Simulation summary

Within DFT-r2SCAN, a Ga atom (bonded to 4 O; 2.66 Å from the defect) at interstitial H (charge -1; as a hydroxyl; nearest metals Ga at 2.2 Å, Zn at 2.3 Å, Ga at 2.7 Å, Ga at 2.7 Å and In at 3.0 Å) in amorphous InGaZnO4 (remark: not checked against measurements; a learned potential made the glass; metals trap two of the electrons, and in HSE06 such forms are almost never as stable as charge +1; without the cell's charged background, about 0.2 eV higher per unit of positive charge; with the core hole its sign may differ) is found to have a Ga 1s XPS binding energy shift (initial-state approximation) referenced to the mean of all Ga sites in the defect-free film of 0.18 eV and an initial-state Ga 1s core-level binding energy shift relative to the same atom in the defect-free structure of -0.03 eV.